We ran rev-vdW-DF2 on Co(CO)4 on the Al/Co-terminated (110) surface of CoAl (remark: some starts fell apart, so it may be short-lived) and found that its shortest adsorbate-surface Co-Co bond length is 2.48 Å, its minimum bond length from adsorbed-species cobalt to surface aluminum is 2.67 Å, its minimum bond length from adsorbed-species carbon to surface cobalt is 1.82 Å, its maximum Co-C bond length within the adsorbate is 2.01 Å and its maximum C-O bond length within the adsorbate is 1.19 Å.